Computed values

[DFT (r2SCAN)] non-crystalline In–Ga–Zn oxide with [In]:[Ga]:[Zn] = 4:2:3, In atom (with a share of the trapped electrons; neighbours O at 2.13, 2.13, 2.22 and 2.31 Å; nearest metal Ga at 2.57 Å; 3.84 Å from the defect) at interstitial H (charge -1; as a hydroxyl; nearest metals Zn at 2.4 Å, Zn at 2.6 Å, Ga at 2.7 Å, In at 2.8 Å and In at 2.8 Å) (remark: not checked against measurements; a learned potential made the glass; metals trap two of the electrons, and in HSE06 such forms are almost never as stable as charge +1; without the cell's charged background, about 0.2 eV higher per unit of positive charge; with the core hole its sign may differ): initial-state In 1s binding-energy shift (relative to its element's mean in the defect-free film) = 0.12 eV, initial-state In 1s binding-energy shift (relative to the same atom without the defect) = 0.00 eV